Simulation summary

DFT (r2SCAN) gives the C–C complex (C$_\text{O}$–C$_\text{O}$) in monoclinic HfZrO$_4$ (HZO) [Pc, #7] (polar orthorhombic phase, Hf and Zr in alternate (001) planes, charge 0, at a 4-fold site of O, C1 symmetry, atom: one of the defect's two C, with 1 C, 2 Zr, 2 Hf and 2 O as neighbours) an on-site force constant (stiffest axis, with all other atoms held) of 46.1 eV/Å², an on-site force constant (middle axis, with all other atoms held) of 20.3 eV/Å² and an on-site force constant (softest axis, with all other atoms held) of 6.97 eV/Å².
DFT (r2SCAN) predicts that the B–F complex (B$_\text{Si}$–F$_\text{C}$) in 4H-silicon carbide (4H polytype, charge 0, Cs symmetry, atom: the defect's F, with 1 Si as neighbours) has an on-site force constant (stiffest axis, with all other atoms held) of 24.3 eV/Å², an on-site force constant (middle axis, with all other atoms held) of 5.65 eV/Å² and an on-site force constant (softest axis, with all other atoms held) of 3.73 eV/Å².